α-AlF3(01-12) at the hexacoordinated surface site, reaction Al* + 3 F* + CH3SH(g) → Al vacancy + AlF2(SCH3)(g) + HF(g) at a top Al atom (originally bonded to 6 F), 1.92 nm^2 surface supercell by r2SCAN+rVV10 (remark: this method missed its lab check on which materials etch) -> overall reaction energy per atom removed 6.48 eV